Calculated properties

Fe2GaSi (P4/mmm, #123), As incorporated on the Si sublattice, substituted fraction x = 1/8 | r²SCAN | cell parameter a: 2.779 angstrom | lattice parameter c: 5.676 angstrom | average nearest-neighbor distance at the 8-coordinate dopant site: 2.366 angstrom | change in cell volume per atom: 0.801 %
K2NiF4-type Ca2SiO4 (I4/mmm), Ni substituting for Ca, 10% Ni | HSE | cell parameter a: 3.543 angstrom | lattice parameter c: 11.63 angstrom | average nearest-neighbor distance at the 9-coordinate dopant site: 2.468 angstrom | change in cell volume per atom: -1.272 %
MoRuCoSi3 (R3m, #160), W incorporated on the Mo sublattice (4-fold site), substituted fraction x = 1/6 | r²SCAN | cell parameter a: 3.892 angstrom | lattice parameter c: 39.78 angstrom | average nearest-neighbor distance at the 4-coordinate dopant site: 2.419 angstrom | change in cell volume per atom: 0.128 %
BaAg2SiSTe3 (P1, #1) | r²SCAN | cell parameter a: 6.511 angstrom | unit-cell parameter b: 6.867 angstrom | lattice parameter c: 6.967 angstrom
gold(I) iodide (AuI) (Cmme, #67) | r²SCAN+D3(BJ) | cell parameter a: 5.812 angstrom | unit-cell parameter b: 6.229 angstrom | lattice parameter c: 7.202 angstrom
HfNi3Zn2 (P-3m1, #164), Cu incorporated on the Zn sublattice (next to 3 Hf, 8 Ni and 3 Zn), substituted fraction x = 1/12 | r²SCAN | cell parameter a: 4.159 angstrom | lattice parameter c: 10.33 angstrom | average nearest-neighbor distance at the 14-coordinate dopant site: 2.707 angstrom | change in cell volume per atom: -0.374 %
CaIrO3 (P6322), Sb substituting for Ir, 1 in 6 | r²SCAN | cell parameter a: 5.451 angstrom | lattice parameter c: 5.322 angstrom | average nearest-neighbor distance at the 6-coordinate dopant site: 2.002 angstrom | change in cell volume per atom: 1.438 %
ruthenium dioxide (RuO2) (P42/mnm, #136), N incorporated on the O sublattice, 25% N doping | r²SCAN | cell parameter a: 4.531 angstrom | lattice parameter c: 3.058 angstrom | average nearest-neighbor distance at the 3-coordinate dopant site: 1.919 angstrom | change in cell volume per atom: 0.359 %